At the DFT-HSE06 level, vacant O site near the boundary between non-crystalline HfO$_{2}$ and non-crystalline In$_{2}$O$_{3}$ (0.3 Å into the amorphous In2O3 from interface 2, at a site bonded to 2 Hf + 2 In) (remark: one site in one model; shallow levels aren't counted; the defect moves or rebonds away from this site; a lower structure may be missing) shows a stable charge across the gap of amorphous In2O3 of 2 e.
At the DFT-r2SCAN level, oxygen vacancy in amorphous In–Ga–Zn–O (In:Ga:Zn = 2:3:1) (174-atom sample no. 8, Fermi level at the conduction band minimum, against ½O2) (remark: a learned potential made the glass; not checked against measurements; corrected for the glass's own relaxation) shows a formation energy at the most stable site (charge +2) of 2.03 eV.
According to HSE06 ΔSCF on r2SCAN geometries, the nearest metal to an H on metal at an O vacancy holding one H (charge +1) in amorphous indium gallium zinc oxide with an atomic ratio of In:Ga:Zn = 1:3:2 (remark: not checked against measurements; a learned potential made the glass; without the cell's charged background, about 0.2 eV higher per unit of positive charge) has a core-level Ga 2p binding-energy shift (relative to its element's mean in the defect-free film, mean over 14 sites where that is Ga) of 0.33 eV, a core-level Ga 2p binding-energy shift (relative to its element's mean in the defect-free film, lowest of 14 sites where that is Ga) of -0.03 eV, a core-level Ga 2p binding-energy shift (relative to its element's mean in the defect-free film, highest of 14 sites where that is Ga) of 0.81 eV, a core-level Ga 2p binding-energy shift (relative to its element's mean in the defect-free film, mean over the 10 sites where it's bonded to 3 O and 1 H) of 0.32 eV and a core-level Ga 2p binding-energy shift (relative to its element's mean in the defect-free film, mean over the 4 sites where it's bonded to 4 O and 1 H) of 0.35 eV.
According to r2SCAN+rVV10, anatase TiO2 with 1 Sr for Ti and 1 O vacancy in 8 formula units (lowest arrangement found, stress-free) (remark: this method missed its lab check; the anatase cell is probably only metastable; the anatase cell is partly reconstructed; these methods wrongly put other TiO2 phases below rutile) has an energy relative to the rutile phase of -90.8 meV per formula unit.
According to transition-state theory on rev-vdW-DF2//r2SCAN+rVV10, (cyclopentadienyl)tris(dimethylamido)hafnium adsorbed on a full inhibitor layer of diethyl sulfide (bound by Et2S → C4H9S* + ½ H2; 2.7 per nm²), less one molecule per cell, on bare copper(111) (1.48 nm² cell, gas at 10 Pa) (remark: not checked against measurements; with estimated vibrations) has a log10 of the equilibrium fractional coverage by the intact molecule, ignoring reactions (250 °C) of -8.4.
According to rev-vdW-DF2, an adlayer of atomic Al on Al-terminated θ-CuAl2(001) (1.46 nm² cell) (remark: not checked against measurements) has a mean formation energy per adsorbate (0.7 per nm², against Al(s)) of 0.06 eV, a mean formation energy per adsorbate (10.9 per nm², against Al(s)) of -0.01 eV, a mean formation energy per adsorbate (13.7 per nm², against Al(s)) of -0.01 eV, a mean formation energy per adsorbate (14.4 per nm², against Al(s)) of -0.01 eV, a mean formation energy per adsorbate (15.1 per nm², against Al(s)) of 0.00 eV and a mean formation energy per adsorbate (15.7 per nm², against Al(s)) of 0.01 eV.
According to optB88-vdW//rev-vdW-DF2, the reaction Ir(acac)(CO)2* → Ir(CH3C(O)CC(CH3)O)(CO)2* + H* on Ir(211) (acac: acetylacetonate) (remark: this method puts whole depositions too far uphill) has a reaction energy (each species adsorbed separately) of -0.38 eV.
At the DFT-PBEsol level, a perovskite (CaTiO$_{3}$)_8 cell with 2 H inserted interstitially and 1 of the Ca sites left empty (lowest arrangement found, stress-free, space group P1, pseudocubic axes a ≤ b ≤ c) (remark: not checked against measurements) shows a lattice constant a of 3.796 Å, a lattice constant b of 3.803 Å, a lattice constant c of 3.825 Å, a volume per formula unit of 55.22 Å³, a mean bond angle at the anions that join octahedra of 152.3 degrees and a largest deviation of a cell angle from 90° of 1.0 degrees.